DFT results

Q: What does DFT-r2SCAN give for La2MoSiO8 [P21/c]?
A: The mean electron effective mass is 19.00 electron masses.

Q: What does DFT-r2SCAN give for Pu2Ti2O5Se2 [I4/mmm]?
A: The interband ε2 (0.5 eV) is 14, the interband ε2 (0.75 eV) is 10, the interband ε2 (1 eV) is 9.2, the interband ε2 (1.25 eV) is 5.8, the interband ε2 (1.5 eV) is 2.6 and the interband ε2 (2 eV) is 2.6.

Q: What does DFT-r2SCAN give for 193Ir Mössbauer spectroscopy of orthorhombic VNi₅Ir₆ [Immm]?
A: The mean isomer shift against Ir metal is 0.75 mm/s.

Q: What does DFT-r2SCAN give for Fe4RhPd [F-43m]?
A: The colour CIELAB (L*) is 79, the colour CIELAB (a*) is 3, the colour CIELAB (b*) is -4 and the colour CIELAB (C*) is 5.

Q: What does DFT-r2SCAN give for cubic Rh₂NbIn [Fm-3m]?
A: The states at the Fermi level is 0.92 per eV per atom.

Q: What does DFT-r2SCAN give for tetragonal Pd₅TlSe [P4/mmm]?
A: The states at the Fermi level is 0.45 per eV per atom.

Task: estimate the DFT-r2SCAN result for hexagonal MoNiAs₂ [P6₃/mmc].
Answer: mean Bader basin volume (Mo) 15.1 Å³, mean Bader basin volume (Ni) 10.8 Å³ and mean Bader basin volume (As) 17.4 Å³

Task: estimate the r2SCAN+U result for monoclinic Sr₃Ca₅Mn₇FeO₂₄ [Cm].
Answer: net magnetic moment 0.17 μB per atom